Computed values

When W2SO5 (space group P4mm) is calculated with revTPSS (remark: doubtful: it includes the strain energy of another functional's geometry), the energy of mixing from WO3 and WS3 in the P4/nmm structure is 25.90 meV/atom.
We ran DFT (PBEsol) on W2S5O (space group C2/m) (remark: doubtful: the cell and its end members may not have kept one structure) and found that its energy of mixing from WO3 and WS3 in the P4/nmm structure is 17.37 meV/atom.
We ran DFT (PBEsol) on WS2O (space group Cmme) (remark: doubtful: the cell and its end members may not have kept one structure) and found that its energy of mixing from WO3 and WS3 in the P4/nmm structure is -4.022 meV/atom.